{"formula": "amorphous gallium zinc oxide with an atomic Ga:Zn ratio of 1:1", "case": "O atom (bonded to 2 Ga and 1 Zn at 1.83 to 2.01 Å), defect-free, melt-quenched sample 7", "xc": "LAK on r2SCAN geometries", "remark": "such values missed their lab check; a learned potential made the glass", "¹⁷O QCC (C_Q) [MHz]": 4.59}
{"formula": "gas-phase protolysis Rh(hfac)(CO)2 + (CH3)2NNH2 → Rh(CH3N(CH3)NH)(CO)2 + Hhfac", "case": "Hhfac: hexafluoroacetylacetone (enol), hfac: hexafluoroacetylacetonate", "xc": "PBE0-D3(BJ)//ωB97X-D3(BJ)", "remark": "the same calculation in ωB97M-V missed its lab check on activation energies; a lower saddle may exist; one step's saddle wasn't found in DFT", "298 K enthalpy of the transition structure for elementary step 1 of 2 on the singlet PES relative to infinitely separated reactants [kJ/mol]": 42.7}